Calculated properties

compound & system & method & remark & result \\
\hline
dimerized Si(100)-(2×1) with one terminal Si-F bond per dimer atom & etch step (*Si)SiF3 + HCl(g) → *SiH + SiClF3(g) (HCl breaking the last Si-Si back bond; once the site has reacted with 2 F2), 1.18 nm² slab model & transition-state theory on HSE06-D3(BJ)//r²SCAN+rVV10 with a CCSD(T) cluster correction & r2SCAN+rVV10 missed its lab check on barriers & log10 of the rate of crossing the barrier in s⁻¹ (from the gas at 1 Torr, per free site, 25 °C) -29.3; log10 of the rate of crossing the barrier in s⁻¹ (from the gas at 1 Torr, per free site, 250 °C) -15.5; log10 of the rate of crossing the barrier in s⁻¹ (from the gas at 1 Torr, per free site, 600 °C) -8.1; log10 of the rate constant of crossing the barrier in s⁻¹ (from the adsorbed state, 25 °C) -22.1 \\
isolated Ca⁰–Ag⁰ atom pair & lowest state identified, atoms colliding head-on, vs. initial relative kinetic energy & scalar-relativistic LDA & not checked against measurements & distance of closest approach (at 1 eV) 1.920 Å; distance of closest approach (at 3 eV) 1.789 Å; distance of closest approach (at 10 eV) 1.567 Å; distance of closest approach (at 30 eV) 1.324 Å; distance of closest approach (at 100 eV) 1.047 Å; distance of closest approach (at 300 eV) 0.812 Å \\
NH2/NH-terminated amorphous Si3N4 (4.3 NH2/nm², 4.3 NH/nm²) & reaction MoOF4 → MoOF3* + F* at a full inhibitor layer of acetic acid (bound by AcOH + NH2* → C2H3O2* + NH3; 4.3 per nm²), less one molecule per cell,, surface cell area 1.16 nm², p = 10 Pa & transition-state theory on rev-vdW-DF2//r²SCAN+rVV10 & not checked against measurements; from a constrained structure, not a true saddle; its edge-sharing tetrahedra may be unusually reactive; one patch of a glass that a learned potential made; other bonds change too; the product can fall back, so it assumes a further step that takes 1 s; the slab has a lower form; the true top may be higher; with estimated vibrations & log10 of the net rate per site in s⁻¹, ignoring competing reactions (250 °C) -1.4; log10 of the net rate per site in s⁻¹, ignoring competing reactions (400 °C) -3.9; log10 of the net rate per site in s⁻¹, ignoring competing reactions (550 °C) -5.5 \\
adlayer of CoCp on Si-terminated CoSi2(111) & lateral cell area: 1.49 nm² & r²SCAN+rVV10//rev-vdW-DF2 & not checked against measurements; may be too high, as it was run without spin & mean formation energy per adsorbate (0.7 per nm², against Co(s), CH4(g) and H2(g)) 4.66 eV; mean formation energy per adsorbate (1.3 per nm², against Co(s), CH4(g) and H2(g)) 4.74 eV; mean formation energy per adsorbate (2.0 per nm², against Co(s), CH4(g) and H2(g)) 4.83 eV; mean formation energy per adsorbate (2.7 per nm², against Co(s), CH4(g) and H2(g)) 4.96 eV; mean formation energy per adsorbate (3.4 per nm², against Co(s), CH4(g) and H2(g)) 5.69 eV; mean formation energy per adsorbate (4.0 per nm², against Co(s), CH4(g) and H2(g)) 6.09 eV \\